When SrCa2Mg2Ga2 (R-3m) is calculated with r2SCAN meta-GGA, the Sr 4d PDOS at EF (states/eV/Sr atom) is 0.30, the Ca 3d PDOS at EF (states/eV/Ca atom) is 0.39, the Ga 4s PDOS at EF (states/eV/Ga atom) is 0.004 and the Ga 4p PDOS at EF (states/eV/Ga atom) is 0.39.
We ran r2SCAN meta-GGA on La3Ag9Ga2 (Immm) and found that its La 5d PDOS at EF (states/eV/La atom) is 1.05, its La 4f PDOS at EF (states/eV/La atom) is 0.12, its Ag 4d PDOS at EF (states/eV/Ag atom) is 0.044, its Ga 4s PDOS at EF (states/eV/Ga atom) is 0.037 and its Ga 4p PDOS at EF (states/eV/Ga atom) is 0.64.
We ran r2SCAN+rVV10 on Ba2NiAs2 (C2/m) and found that its Ba 5d PDOS at EF (states/eV/Ba atom) is 0.25, its Ni 3d PDOS at EF (states/eV/Ni atom) is 1.40, its As 4s PDOS at EF (states/eV/As atom) is 0.015 and its As 4p PDOS at EF (states/eV/As atom) is 0.53.
We ran r2SCAN meta-GGA on Y7PS5 (C2/m) and found that its Y 4d PDOS at EF (states/eV/Y atom) is 0.68, its P 3p PDOS at EF (states/eV/P atom) is 0.072 and its S 3p PDOS at EF (states/eV/S atom) is 0.067.
When CeAcSbO2 (I4mm) is calculated with r2SCAN meta-GGA, the Ce 5d PDOS at EF (states/eV/Ce atom) is 0.080, the Ce 4f PDOS at EF (states/eV/Ce atom) is 1.44, the Ac 6d PDOS at EF (states/eV/Ac atom) is 0.089, the Ac 5f PDOS at EF (states/eV/Ac atom) is 0.036, the Sb 5s PDOS at EF (states/eV/Sb atom) is 0.021 and the Sb 5p PDOS at EF (states/eV/Sb atom) is 0.70.
When Y6Co2Au (Immm) is calculated with r2SCAN meta-GGA, the Y 4d PDOS at EF (states/eV/Y atom) is 0.73, the Co 3d PDOS at EF (states/eV/Co atom) is 0.37 and the Au 5d PDOS at EF (states/eV/Au atom) is 0.060.
We ran r2SCAN meta-GGA on Y3FeIn2Al3 (P-62m) and found that its Y 4d PDOS at EF (states/eV/Y atom) is 0.37, its Fe 3d PDOS at EF (states/eV/Fe atom) is 0.42, its In 5s PDOS at EF (states/eV/In atom) is 0.008, its In 5p PDOS at EF (states/eV/In atom) is 0.17 and its Al 3p PDOS at EF (states/eV/Al atom) is 0.13.
We ran r2SCAN meta-GGA on Sc4ZrRh5 (P4/mmm) and found that its Sc 3d PDOS at EF (states/eV/Sc atom) is 0.32, its Zr 4d PDOS at EF (states/eV/Zr atom) is 0.92 and its Rh 4d PDOS at EF (states/eV/Rh atom) is 0.41.
When NaPaSe2 (R-3m) is calculated with r2SCAN+rVV10, the Pa 6d PDOS at EF (states/eV/Pa atom) is 0.38, the Pa 5f PDOS at EF (states/eV/Pa atom) is 1.15 and the Se 4p PDOS at EF (states/eV/Se atom) is 0.046.
We ran r2SCAN meta-GGA on Ba2Au3ZnIn4 (P-4m2) and found that its Ba 5d PDOS at EF (states/eV/Ba atom) is 0.71, its Au 5d PDOS at EF (states/eV/Au atom) is 0.092, its Zn 3d PDOS at EF (states/eV/Zn atom) is 0.011, its In 5s PDOS at EF (states/eV/In atom) is 0.053 and its In 5p PDOS at EF (states/eV/In atom) is 0.71.
We ran r2SCAN meta-GGA on Sc3P (Cmcm) and found that its Sc 3d PDOS at EF (states/eV/Sc atom) is 0.84 and its P 3p PDOS at EF (states/eV/P atom) is 0.078.
When La5MgCo2 (Immm) is calculated with r2SCAN meta-GGA, the La 5d PDOS at EF (states/eV/La atom) is 0.93, the La 4f PDOS at EF (states/eV/La atom) is 0.096 and the Co 3d PDOS at EF (states/eV/Co atom) is 0.38.
When IrCu3 (P4/nmm) is calculated with r2SCAN meta-GGA, the Ir 5d PDOS at EF (states/eV/Ir atom) is 0.71 and the Cu 3d PDOS at EF (states/eV/Cu atom) is 0.11.
We ran r2SCAN meta-GGA on Fr2K(CO3)2 (C2/m) and found that its C 2p PDOS at EF (states/eV/C atom) is 0.00 and its O 2p PDOS at EF (states/eV/O atom) is 1.50.
When PdGa3 (Pnma) is calculated with r2SCAN meta-GGA, the Pd 4d PDOS at EF (states/eV/Pd atom) is 0.20, the Ga 4s PDOS at EF (states/eV/Ga atom) is 0.11 and the Ga 4p PDOS at EF (states/eV/Ga atom) is 0.19.
We ran r2SCAN meta-GGA on VFePd6 (P4/mmm) and found that its V 3d PDOS at EF (states/eV/V atom) is 1.47, its Fe 3d PDOS at EF (states/eV/Fe atom) is 0.27 and its Pd 4d PDOS at EF (states/eV/Pd atom) is 0.46.